Simulation summary

According to PBEsol, GaSc₃O₆ in R3 (-3% isotropic strain within the (11-20) plane) has a volume of 11 Å³ per atom.
According to PBE, NiTi₇Si₈ in Cm has a volume of 15 Å³ per atom.
At the PBEsol level, HgCdSe₂ in P-4m2 shows a volume of 29 Å³ per atom.
At the r2SCAN+D4 level, Cd₂SSe in P3m1 (uniaxial strain ∥ [0001]: +0.5%) shows a volume of 27 Å³ per atom.
At the RPBE level, Pb2SbF in P4/mmm shows a volume of 30 Å³ per atom.
At the PBEsol level, WOs2Al in Fm-3m shows a volume of 14 Å³ per atom.
According to MACE-MPA-0 (machine-learned potential), Ru₂CaBaO₆ in I-42m has a volume of 13 Å³ per atom.
At the LDA level, SnPbCS in R3m shows a volume of 23 Å³ per atom.